Q: What does PBEsol on HSE06 geometries give for a defect pair of a F substitutional on C and a vacancy on the C sublattice in 4H-silicon carbide (4H polytype, charge +2, spin 1/2, on the quasi-cubic site of C and the quasi-cubic site of C, about C1 symmetry, nucleus: C with 4 Si at 1.86 to 1.90 Å, 4.85 Å from the atom with the most spin)?
A: The isotropic ¹³C hyperfine coupling a is 21.5 MHz, the axial ¹³C hyperfine coupling b (A∥ = a + 2b) is 4.55 MHz and the net spin on the atom (in its Voronoi cell) is 0.048 electrons.

Q: What does HSE06 hybrid DFT give for substitutional Cl in carbon [Fd3̄m] (charge 0, spin 3/2, about C2v symmetry, nucleus: C with 4 C at 1.54 to 1.56 Å, 2.55 Å from the atom with the most spin, mean of 4 alike) (remark: the ground state is unsure)?
A: The isotropic ¹³C hyperfine coupling a is 8.87 MHz, the axial ¹³C hyperfine coupling b (A∥ = a + 2b) is 0.48 MHz, the net spin on the atom (in its Voronoi cell) is 0.015 electrons, the net s spin on the atom (in its PAW sphere) is 0.004 electrons and the net p spin on the atom (in its PAW sphere) is 0.007 electrons.